Computed values

Pt2B (P4/mmm) was studied in PET-OMat-S (machine-learned potential), where its formation energy equals -0.07 eV per atom.
ordered W0.5Mo0.5Se2 (Cmm2) was studied in SCAN+rVV10, where its volume equals 21.0 Å³ per atom.
Within HSE06, α-manganous sulfate is found to have a computed band gap of 4.83 eV.
CdSbO2F (P21/m) (-2% uniaxial strain along [010]) was studied in LDA, where its computed smallest direct gap equals 1.975 eV.